DFT results

Compound & Symmetry & Functional & Remark & Magnetic moment [Bohr magnetons per atom] \\
\hline
AlRuLa$_2$O$_6$ & No. 225 & GGA-PBEsol & doubtful & 0.06 \\